[HSE06] Ag6Ge2S9Si (space group #9): calculated band gap with SOC = 2.19 eV
[HSE06] Mg32S6Se25Te (space group #156): calculated Eg (direct) = 3.69 eV
[HSE06] In3Mo12RbS7Te5 (space group #6): calculated bandgap = 0.07 eV
[r²SCAN] (1 1 0)-oriented Ga12Mg17 surface (space group #217): work function Φ = 3.74 eV